[rev-vdW-DF2] SiH₃N(CH₃)₂ adsorbate on Si-terminated TaSi₂(101̄2) bearing 7.9 Br atoms nm⁻², periodic surface cell of 1.53 square nanometres (remark: the layer has a lower arrangement that the search missed; may include a further rebuilding of the surface; a rough estimate, and no saddle; the path's top lies elsewhere): energy for the molecule to squeeze through the adlayer, with the gas-phase molecule as zero = 0.97 eV